DFT results

Compound; Case; Method; Remark; Result
a-SiO2 (4.1 OH/nm²); "reaction O-H* + Ru(EtCp)(dmpd) → O-Ru(EtCp)* + Hdmpd (Ru(EtCp)(dmpd) = (2,4-dimethylpentadienyl)(ethylcyclopentadienyl)ruthenium) at a full inhibitor layer of (dimethylamino)trimethylsilane (bound by SiMe3(NMe2) + H* → SiC3H9* + C2H7N; 2.8 per nm²), less one molecule per cell,, 1.45 nm² periodic slab, gas held at 10 Pa"; transition-state theory on HSE06-D3(BJ)//r²SCAN+rVV10; "not checked against measurements; from a constrained structure, not a true saddle; one patch of a glass that a learned potential made; the slab has a lower form; the top may be a constrained point on the way into the layer; with estimated vibrations"; "log10 of the net rate per site in s⁻¹ at 150 °C, for this reaction in the absence of competing ones -16.2; log10 of the net rate per site in s⁻¹ at 250 °C, for this reaction in the absence of competing ones -13.5; log10 of the net rate per site in s⁻¹ at 350 °C, for this reaction in the absence of competing ones -11.7"
amorphous HfO2 with 6.7 OH per nm²; reaction O-H* + Si3H8 → O-SiH(SiH3)2* + H2, 1.19 nm² cell; optB88-vdW//r²SCAN+rVV10; "r2SCAN+rVV10 missed its lab check on barriers; one patch of a glass that a learned potential made"; "activation barrier relative to the adsorbed state 1.08 eV; ΔE‡ relative to the separated reactants 0.20 eV"